BaPtBiO6 (P312) by PBEsol => density of states within about 0.4 eV of the Fermi energy 0.601 states/eV per atom
TiPt2Ga(10-10) (P6_3/mmc), film thickness 10.9 Å by TASK => calculated bandgap 0.00 eV
Zr3Ga3Al (C2/m) by LDA => calculated bandgap 0.00 eV
Mg2CdS2Se (Cmc2_1) by PBEsol => average electron effective mass 0.21 m0
Sr2PrSbO6 (P21/c) by HISS (remark: doubtful) => calculated widest band gap in the vicinity of the Fermi level 4.713 eV
CoNi3B4 (Pm) by PET-OMat-S (machine-learned potential) => Hill-averaged shear modulus G_H 111.8 GPa, VRH Young's modulus 294.5 GPa, highest Γ-point phonon frequency of the simulation cell 753.5 cm⁻¹, excess enthalpy over a mechanical mixture of Pnma CoB and Pnma NiB -3.698 meV atom⁻¹, Hill-averaged Poisson ratio 0.316, polycrystalline longitudinal sound velocity 7.577 km/s
Ta2Mo5 (R-3m), neutral V_Mo center (next to 2 Mo and 6 Ta), simulation box of 28 atoms by r2SCAN => density of states within about 0.4 eV of the Fermi energy 0.578 states/eV per atom
NiCu2Al(11-20) (R3m), film thickness 7.9 Å by HISS => density of states within about 0.2 eV of the Fermi energy 0.288 states/eV per atom
ordered In0.125Ga0.75Al0.125P (P1), neutral V_Ga center (site 2 of 6), simulation box of 32 atoms by HSE06 => calculated widest band gap in the vicinity of the Fermi level 0.606 eV, calculated highest occupied to lowest unoccupied eigenvalue gap 0.000 eV
SrGa3Al4 (P4/mmm), Ge_Al center, site fraction 1/16 by PBEsol (remark: doubtful) => substitution energy 0.26 eV
tetragonal diplatinum silicide, Bi_Pt center, site fraction 1/32 by vdW-DF2 (remark: doubtful: it includes the strain energy of another functional's geometry) => substitution energy 3.60 eV
ScOCl (scandium oxychloride), Br_Cl center in a sheet, site fraction 1/8 by HISS => calculated widest band gap in the vicinity of the Fermi level 6.259 eV, calculated highest occupied to lowest unoccupied eigenvalue gap 6.259 eV
cubic cesium silver iron chloride(110), film thickness 7.1 Å by r2SCAN (remark: not the ground state) => EA 5.32 eV
LaY2In6 (P6/mmm), neutral Y vacancy, 27-atom cell, from the pure elements by r2SCAN+SOC (remark: doubtful: it includes the strain energy of another functional's geometry) => defect formation enthalpy ΔH_f 2.36 eV
Ruddlesden-Popper barium orthostannate (I4/mmm), Pb_Sn center, site fraction 1/5 by r2SCAN+rVV10 => substitution energy 2.88 eV
Ruddlesden–Popper potassium tetrafluoronickelate(II) by HSE06 (remark: not the ground state) => calculated bandgap 5.39 eV
In3N2P (P3m1), Pb_In center (site 3 of 6), site fraction 1/18 by LDA => density of states within about 0.4 eV of the Fermi energy 0.113 states/eV per atom
Ca3CuRhO6 (C2/c) by r2SCAN (remark: doubtful: the moment doesn't fit the electron count, so bands are partly filled on this k-mesh) => largest single-site spin moment (m_max) 0.228 μB
Ni5PdFe2 (I4/mmm) by EAM (force field) => V/N 11.7 Å³/atom
FeIr5 (Cm) by r2SCAN => magnetic moment per atom 0.60 μB per atom
GaBP2 (Pmc2_1) by HSE06 => calculated widest band gap in the vicinity of the Fermi level 0.939 eV, calculated highest occupied to lowest unoccupied eigenvalue gap 0.939 eV
Y7Pt2Se2 (Imm2) by HSE06 (remark: doubtful: it includes the strain energy of another functional's geometry) => ΔE_f -1.31 eV atom⁻¹
HfTa3V8 (P3m1) by PBEsol => density of states within about 0.4 eV of the Fermi energy 1.163 states/eV per atom, Hill-averaged shear modulus G_H 39.29 GPa, VRH Young's modulus 110.6 GPa, stiffness matrix element C11 252.1 GPa, stiffness matrix element C12 180.4 GPa, stiffness matrix element C13 162.8 GPa
In2GaP3 (P-4m2) by OFR2 => calculated widest band gap in the vicinity of the Fermi level 0.906 eV, calculated highest occupied to lowest unoccupied eigenvalue gap 0.906 eV